Calculated properties

[rev-vdW-DF2//r²SCAN+rVV10] Rh(111) surface carrying 12.1 adsorbed iodine atoms per nm², with no termination before adsorption, 0.75 nm² surface cell (remark: a rebuilt layer, which a real surface needn't reach; r2SCAN+rVV10 missed its lab check on level shifts; r2SCAN+rVV10's magnetism here may be an artefact): work function = 5.95 eV, change in work function from the unmodified surface = 0.51 eV
[r²SCAN+rVV10] Ag(111) surface carrying 4.6 adsorbed fluorine atoms per nm², with no termination before adsorption, 0.86 nm² surface cell (remark: this method missed its lab check on level shifts): work function = 5.96 eV, change in work function from the unmodified surface = 1.45 eV
[rev-vdW-DF2] an adlayer of NH on Al-terminated Ni2Al3(10-11), 1.21 nm² cell (remark: the surface itself rearranges): work function (6.6 per nm²) = 2.88 eV, mean Bader charge per adsorbate (6.6 per nm²) = -1.66 e, work function (8.3 per nm²) = 2.81 eV, mean Bader charge per adsorbate (8.3 per nm²) = -1.64 e, work function (10.8 per nm²) = 2.44 eV, mean Bader charge per adsorbate (10.8 per nm²) = -1.61 e